At the r²SCAN level, GeNb2O7 [#5] shows a cell volume per atom of 12.6 Å³/atom.

At the r²SCAN level, Ta3InC2S2 (0001) [#194] shows a surface formation energy of 0.35 J/m².

According to r²SCAN+rVV10, BaAgC8 [#183] has a mean surface energy of the equilibrium morphology of 0.70 J/m², an area fraction of the dominant facet family in the Wulff shape of 71 %, a flatness of the crystal's equilibrium form of 6.8, an equilibrium crystal shape (ECS) elongation of 1, a degree of sphericity of the equilibrium crystal habit of 0.55 and a ΔEf (5 nm particle) of 0.088 eV/atom.

At the HSE level, Sn2GeO6 [P42/mnm] shows a ΔEf of -1.66 eV/atom.